Calculated properties

Pt<sub>2</sub>TaSSe<sub>5</sub> (space group P3m1, No. 156), (0001) in-plane biaxial strain of -1.6% by HSE12+SOC → theoretical band gap 0.00 eV
LuSBr (space group Pmmn, No. 59) by HISS → theoretical band gap 4.31 eV
V3W5 (space group Im-3m) by PBEsol → density of states within about 0.2 eV of the Fermi level 0.538 states/eV per atom, shear modulus (Hill average) 116.0 GPa, Young's modulus (Hill average) 305.8 GPa, elastic constant C11 473.0 GPa, elastic constant C12 185.2 GPa, elastic constant C44 100.3 GPa
orthorhombic zinc silicon nitride (space group Pna2<sub>1</sub>, No. 33), (001) in-plane biaxial strain of +1% by PBEsol → lowest optical phonon at the zone centre (negative if imaginary) 139.4 cm⁻¹, mean electronic relative permittivity 5.224, long-wavelength refractive index (mean over directions) 2.286 [measured: ZnSiN2 (Pna21): refractive index = 2.18 (film, at 676.4 nm, in the basal plane, TM guided mode, assumed to be n_y)]
CaLaIrZn (space group Amm2) by BLYP → formation energy -0.68 eV per atom
ordered In<sub>0.375</sub>Ga<sub>0.625</sub>Se<sub>0.625</sub>S<sub>0.375</sub> (space group P3m1, No. 156), pressurized to 3 GPa by r2SCAN+D3(BJ) → lattice constant a 3.731 Å, lattice constant c 30.90 Å, density 5.277 g/cm³, mean distance to the nearest neighbour 2.449 Å, shortest distance from Ga to its first shell of neighbours 2.362 Å, longest distance from Ga to its first shell of neighbours 2.573 Å
YBa<sub>2</sub>AsO<sub>6</sub> (space group Fm-3m, No. 225) by r2SCAN (remark: doubtful) → hole mass (harmonic mean over directions) 1.458 m_e
ordered Cd<sub>0.5</sub>Zn<sub>0.5</sub>S<sub>0.75</sub>Te<sub>0.25</sub> (space group R3m, No. 160) by B3PW91 → theoretical smallest direct gap 0.858 eV
InWO<sub>4</sub> (space group Cmmm, No. 65), (001) in-plane biaxial strain of +2% by PBEsol (remark: without LO-TO splitting) → highest zone-center phonon frequency 738 cm⁻¹
Mo<sub>3</sub>Nb (space group P4/mmm, No. 123) by PET-OMAD-S (machine-learned potential) → volume 15.8 Å³ per atom
L21 SnRu<sub>2</sub>Zr, (001) in-plane biaxial strain of -0.5% by HSE06 (remark: without LO-TO splitting) → highest zone-center phonon frequency 229 cm⁻¹
chalcopyrite BeGeN<sub>2</sub>, (100) in-plane biaxial strain of +1.6% by PET-MAD-S 1.6 (machine-learned potential) → mean lattice thermal conductivity at 300 K 68.89 W/(m K), lattice thermal conductivity across the c axis at 300 K 67.43 W/(m K), lattice thermal conductivity along the c axis at 300 K 71.81 W/(m K), mean lattice thermal conductivity at 300 K with a single isotope of each element 81.83 W/(m K)